Simulation summary

| Formula | Space group | Functional | Result |
|---|---|---|---|
| Cs2TlI4 | I4/mmm | r²SCAN+rVV10 | Tl–I nearest-neighbor distance 3.01 Å; Cs–I nearest-neighbor distance 3.76 Å |
| Y3Mn2Sb3O14 | R-3m | r²SCAN+U | Sb–O nearest-neighbor distance 1.94 Å; Mn–O nearest-neighbor distance 2.05 Å; Y–O nearest-neighbor distance 2.29 Å |